First-principles data

SnGeSe3 (No. 162)
functional: rev-vdW-DF2
density of states within about 0.2 eV of the Fermi level: 0.445 states/eV per atom